Computed values

PBEsol ΔSCF on r2SCAN+rVV10 geometries run on clean Ru(0001), C atom (in C6H18HfN3; bonded to 3 H and N; C-N 1.44 Å) of the adsorbed product of the step Hf(NMe2)4 → Hf(NMe2)3* + NMe2*, adsorbate coverage of 0.99 per nm² (remark: not checked against measurements; the product may have lower forms; the hole is probably overscreened in this small cell; a charge-transfer final state, so the main line may lie higher) finished: core-level C 1s binding-energy shift (relative to C bonded to 3 H and N in gaseous Hf(NMe2)4, a mean over 8 such atoms, after adding the adsorbate-free surface's work function) = -0.10 eV